With PBE0-D3(BJ)//ωB97X-D3(BJ), we obtain for gaseous BF(OH)2 (name: fluorodihydroxyborane) (remark: not checked against measurements) an IE_v of 12.46 eV and an adiabatic ionization energy (AIE) of 11.95 eV.
With PBEsol ΔSCF on r2SCAN+rVV10 geometries, we obtain for a Mo atom (bonded to 2 O and 2 Cl, and to N of the surface) of intact adsorbed MoO2Cl2 on clean TiN(100) surface (adsorbate coverage of 0.86 per nm²) (remark: its lab check passed, but had no case like this; its calibration, in a metal, may not carry over; less sure for a transition metal in a compound) a Mo 3d5/2 BE (vs. E$_{F}$, one-point calibration to experiment) of 229.11 eV.
With rev-vdW-DF2 on r2SCAN+rVV10 geometries, we obtain for the reaction Hf-O + NH3 → Hf-NH2 + H-O of one molecule with one Hf-O bond in amorphous HfO2 (at one 2.25 Å bond picked as typical, with the attacked Hf bonded to 6 O, and the leaving O to 3 Hf at angles of 106° and 140° to the bond) (remark: barely checked against measurements; a learned potential made the glass; other bonds change too; probably about 0.2 eV too low, to judge by coupled cluster on molecules; the search is unsure in glasses with a metal; the attacked bond doesn't fully break) a barrier height ΔE‡ relative to the infinitely separated molecule and glass of 2.58 eV.
With r2SCAN on HSE06 geometries, we obtain for a $\mathrm{F_{O}}$ center in rutile (TiO$_{2}$) (charge 0, spin 1/2, about Cs symmetry, nucleus: Ti with 6 O at 1.91 to 2.03 Å, 3.54 Å from the atom with the most spin) a N↑ − N↓ in the atom's Voronoi cell of 0.028 electrons.
With ωB97M-V//r2SCAN+rVV10, we obtain for the reaction [C4H9O3P]H* + HfI4 → [C4H9O3P]HfI3* + HI at a full inhibitor layer of butylphosphonic acid (bound by BuPO3H2 + OH* → PC4H10O3* + H2O; 3.4 per nm²), less one molecule per cell, on amorphous SiO$_{2}$ film surface with an areal OH density of 4.1/nm² (1.45 nm² periodic slab model) (remark: not checked against measurements; a chelated product may be lower; one patch of a glass that a learned potential made; the slab has a lower form) a reaction energy including product desorption, relative to the separated reactants of -1.46 eV.
Calculations on CCCHCHC(C)CC* → CHCHCC* + CCCC* on Ru(10-15) with r2SCAN+rVV10//rev-vdW-DF2 (remark: the same calculation in rev-vdW-DF2 missed its lab check) yield an activation energy (E$_{a}$) relative to the adsorbed reactant state of 1.38 eV.
Calculations on substitutional F at the O site in amorphous InGaZnO$_{4}$ (at an O site originally bonded to Ga at 1.93 Å, Zn at 1.95 Å, Ga at 1.97 Å) with DD-PBE0 (remark: a learned potential made the glass; not checked against measurements; one site in one model) yield a reaction energy ΔE for V_O (charge 0) + ½F$_{2}$ → filled site (charge +1) with E$_{F}$ at the conduction band minimum (negative if favourable) of -4.78 eV and a reaction energy ΔE for V_O (charge +2) + ½F$_{2}$ → filled site (charge +1) with E$_{F}$ at the conduction band minimum (negative if favourable) of -4.41 eV.
Calculations on the gas-phase ion-pair formation e⁻ + CF3CF=CHF → CF3CFCH⁺ (rearranged) + F⁻ + e⁻ (parent molecule: (Z)-1,2,3,3,3-pentafluoropropene) with PBE0-D3(BJ)//ωB97X-D3(BJ) (remark: not checked against measurements) yield a minimum energy thermochemically required for the reaction at 0 K of 9.63 eV.
With PBE0-D3(BJ)//ωB97X-D3(BJ), we obtain for the gas-phase dissociative electron attachment e⁻ + CHCl3 → CCl3 + H⁻ (remark: not checked against measurements) a minimum energy thermochemically required for the reaction at 0 K of 3.15 eV.
With BEEF-vdW on rescaled rev-vdW-DF2 geometries, we obtain for the Cu_Co defect 0.7 Å beneath the Si-terminated (111) surface of CoSi$_{2}$ (remark: the same calculation in rev-vdW-DF2 missed its lab check on pure metals; the thin clean slab is slightly more stable with its upper planes slid) a Cu-on-Co substitutional formation energy E$_{form}$ with chemical potentials from the elemental solids (Co ferromagnetic) of 0.94 eV and an energy of the impurity at this site relative to the same kind of site 3.8 Å deep (negative means more stable here) of -0.50 eV.
Calculations on the reaction C2F3O2* + H2O → CF3COOH + OH* at a full inhibitor layer of CF3COOH (bound by CF3COOH + NH2* → C2O2F3* + NH3; 3.4 per nm²) on a-Si$_{3}$N$_{4}$ surface bearing 4.3 NH$_{2}$ groups and 4.3 NH groups per nm² (1.16 nm² periodic slab model) with rev-vdW-DF2//r2SCAN+rVV10 (remark: r2SCAN+rVV10 missed its lab check on layers' densities and losses; a higher saddle may lie on the way; its edge-sharing tetrahedra may be unusually reactive; one patch of a glass that a learned potential made; the slab has a lower form) yield a transition-state energy relative to the adsorbed state of 0.74 eV and an E$_{TS}$ relative to the separated reactants of 0.17 eV.
Calculations on SiCl$_{4}$ on Ge(100)-(2×1) with each dimer atom capped by a single Cl (molecularly adsorbed at 0.78 per nm²) with rev-vdW-DF2//r2SCAN+rVV10 (remark: not checked against measurements) yield an adsorption energy, negative when adsorption is favourable of -0.24 eV.
With B2GP-PLYP-D3(BJ)//ωB97X-D3(BJ), we obtain for the gas-phase dissociative ionization e⁻ + SiHEt2 → SiHEt⁺ + C2H5 + 2 e⁻ (remark: not checked against measurements) a minimum energy thermochemically required for the reaction at 0 K of 10.55 eV.
With scalar-relativistic Hartree-Fock, we obtain for the isolated neutral Mn–Hg diatomic system (lowest state identified, atoms colliding head-on, vs. initial relative kinetic energy) (remark: not checked against measurements) a distance of closest approach r$_{0}$ at E = 1000 eV of 0.654 Å and a distance of closest approach r$_{0}$ at E = 3000 eV of 0.4728 Å.
With r2SCAN-D4//ωB97X-D3(BJ), we obtain for the gas-phase ion-pair formation e⁻ + IrCp(chd) → IrCp⁻ + chd⁺ + e⁻ (chd: 1,3-cyclohexadiene) (remark: not checked against measurements) a minimum energy thermochemically required for the reaction at 0 K of 11.33 eV.
With ωB97M-V//ωB97X-D3(BJ), we obtain for the Al⁺ + OAc + 2e⁻ product channel in the electron ionization of gas-phase Al(OAc) (remark: not checked against measurements) a minimum energy thermochemically required for the reaction at 0 K of 11.17 eV.
Calculations on an O atom (bonded to 4 In; 3.10 Å from the defect) at interstitial H (charge -1; as a hydroxyl; nearest metals In at 2.5 Å, In at 2.6 Å, In at 2.6 Å, In at 2.7 Å and In at 3.0 Å) in In-Zn-O in the amorphous phase (In:Zn at. ratio 5:1) with HSE06 on r2SCAN geometries (remark: such values missed their lab check; a learned potential made the glass; it may ionize in a larger cell; metals trap two of the electrons, and in HSE06 such forms are almost never as stable as charge +1; includes a lasting rearrangement of the glass) yield a ¹⁷O C_Q of -3.70 MHz.
With LAK + Boltzmann transport with a constant relaxation time, we obtain for Hf2Ni2Sn (space group P4/mbm) (r2SCAN structure) (remark: the same calculation in r2SCAN missed its lab check on Hall coefficients for a constant mean free path; so anisotropic that a polycrystal's value can lie far from the mean) an ordinary Hall coefficient for B ∥ a and ω$_{cτ}$ ≪ 1 at 295 K (R$_{H}$ < 0 for electrons) of 1.78 ×10⁻¹⁰ m³/C, a normal Hall coefficient at 295 K in a weak magnetic field parallel to c (negative for n-type conduction) of 7.78 ×10⁻¹⁰ m³/C and an ordinary R$_{H}$ at 295 K (low-field limit, directional average, negative if electron-like) of 3.78 ×10⁻¹⁰ m³/C.
With ωB97M-V/SMD//B3LYP-D4 with no outer waters, we obtain for aqueous [Ge(HO2)(OH)4]⁻ (trigonal bipyramidal, singlet, ligand bound by 1 O, protonated at O; ligand, in any protonation state: peroxide) an IAO net charge q(Ge) of 1.70 e, an IAO-derived net charge of bound HO$_{2}$ of -0.65 e, an average intrinsic atomic orbital (IAO) charge per OH ligand of -0.51 e and a most positive IAO partial charge among the hydrogen atoms of 0.401 e.
Calculations on the etch reaction CaF2(s) + CH3COOH(g) → CaF(CH3COO)(g) + HF(g) of bulk CaF2 (space group Fm-3m) with r2SCAN+rVV10 yield a ΔE$_{overall}$ per atom removed of 4.20 eV.
With transition-state theory on optB88-vdW//r2SCAN+rVV10 (no better than guessing on published processes), we obtain for the initial uptake of bis(ethylcyclopentadienyl)ruthenium after the inhibitor diethyl disulfide (100 Pa; a full layer wherever it stays) on uncovered Ru(0001) vs. NH$_{2}$/NH-terminated amorphous Si$_{3}$N$_{4}$ (4.3 and 4.3 per nm² respectively) (precursor partial pressure 10 Pa) (remark: r2SCAN+rVV10 missed its lab check on sticking probabilities; first steps on ideal surfaces, not a film's selectivity; one patch of a glass that a learned potential made; the slab has a lower form; this approach missed its lab check on selectivity; uptake on Ru(0001) is rough; uptake on Si3N4 is rough) an orders of magnitude by which uptake on Ru(0001) is faster than on Si$_{3}$N$_{4}$ at 150 °C of 15.3, an orders of magnitude by which uptake on Ru(0001) is faster than on Si$_{3}$N$_{4}$ at 250 °C of 12.4 and an orders of magnitude by which uptake on Ru(0001) is faster than on Si$_{3}$N$_{4}$ at 350 °C of 10.4.
Calculations on heavily boron-doped 3C-SiC (F-43m, doping concentration 3.0×10²¹ cm⁻³, 6.25% C-site substitution) (periodic neutral impurities, r2SCAN lattice of the undoped host, spin-orbit coupling neglected) with HSE06 on r2SCAN geometries (remark: not checked against measurements) yield an Ω$_{cell}$ × rms hole–dopant matrix element M$_{kk}$′ for k and k′ 1.02 Å⁻¹ apart at 0.17 eV from the band edge of 120 eV Å³.
With r2SCAN+rVV10, we obtain for Y-substituted polar orthorhombic ZrO$_{2}$ with Y on 6.25% of cation sites and 1.56% of the O sites vacant to compensate it (Zr$_{30}$Y$_{2}$O$_{63}$ SQS (one configuration), (001) film strained biaxially by 0%, collective polarization reversal, anions crossing the cation planes, Pbcm-mediated) (remark: not checked against measurements) a ferroelectric switching energy barrier of 135.7 meV per formula unit, a ΔE(reversed − initial), same dopant site occupancy of 2.5 meV per formula unit and a spontaneous polarisation along c, taken as half the switched charge of 66.6 μC cm⁻².
Calculations on an In atom (bonded to 6 O; 2.94 Å from the defect) at interstitial H (charge +1; as a hydroxyl; nearest metals Zn at 2.3 Å, Zn at 2.5 Å, In at 2.6 Å, Zn at 2.9 Å and In at 2.9 Å) in In-Zn-O in the amorphous phase (In:Zn at. ratio 1:1) with r²SCAN (remark: not checked against measurements; a learned potential made the glass; without the cell's charged background, about 0.2 eV higher per unit of positive charge; with the core hole its sign may differ) yield a ΔE$_{B}$(In 1s, initial state) with respect to the pristine-film In average of 0.14 eV and an initial-state ΔBE(In 1s) vs. the same atom without the defect of 0.26 eV.